strontium acetylide (space group C2/m, No. 12) by DFT-HSE06 → mean distance from the Sr site to its 9 nearest neighbours 2.907 Å